Computed values

RPBE//rev-vdW-DF2 gives the reaction CO* → C* + O* on Ru(0001) precovered with 11.8 O per nm² (1.02 nm² cell) (remark: not checked against measurements) a reaction energy for separately adsorbed reactants and products of 2.47 eV. optB88-vdW//rev-vdW-DF2 predicts that BN* dissociation to B* and N* on the Mo(110) surface (remark: not checked against measurements) has a reaction energy for separately adsorbed reactants and products of 0.49 eV.